Within r²SCAN, the (103) surface of BaAl2Si2 (I4/mmm) (ending in Al over Si) is found to have an electron work function of 3.75 eV.